Calculated properties

formula  symmetry  functional  remark  energy of mixing from LiAgIn2S4 and LiAgIn2Se4 in the I-4 structure [meV/atom]
LiAgIn$_2$Se$_3$S  P1  LDA  doubtful: it includes the strain energy of another functional's geometry  1.284